Calculations on GeSiAs2O (No. 9) with r2SCAN meta-GGA (remark: doubtful: it includes the strain energy of another functional's geometry) yield a formation energy of -0.59 eV per atom.
With GFN1-xTB (tight binding), we obtain for rock-salt AgCl (No. 225) (at 1 GPa) (remark: doubtful) a hole mass (harmonic mean over directions) of 0.924 m_e.
With DFT (PBEsol), we obtain for CdNiCl4 (No. 82) a formation energy of -0.74 eV per atom.
Calculations on ordered Ga0.2Al0.8As (No. 82) with AM05 (remark: doubtful) yield a mean electron effective mass of 0.09 electron masses.
With DFT (PBE), we obtain for YB12 (No. 225) (on the lattice of ZrB12) a computed band gap of 0.00 eV. Measurements on unstrained YB12 (Fm-3m) find a band gap of 0 eV (a metal, no gap).
With GLLB-SC, we obtain for BN (P-6m2) (-1.5% biaxial strain in the (0001) plane) (remark: doubtful) a hole mass (harmonic mean over directions) of 1.265 m_e.
Calculations on BeCd2PbSe4 (No. 25) with GLLB-SC yield a mean electron effective mass of 0.22 electron masses.
With LDA (VWN), we obtain for GaBN2 (No. 160) (at 10 GPa) a computed smallest direct gap of 3.575 eV.